First-principles data

Task: estimate the GGA-PBEsol result for tetragonal BaAg3In4 in P4/mmm.
Answer: electronic DOS in a window of about ±0.4 eV centered on the Fermi energy 0.430 states/eV per atom